Computed values

Crystal & Case & Functional & Remark & Transition level above valence band (-1/-3) [eV] & Transition level below conduction band (-1/-3) [eV] \\
\hline
ferroelectric orthorhombic hafnia & Li$_\text{Hf}$ defect & HSE06 & the host's gap may be too narrow & 1.78 & 4.30 \\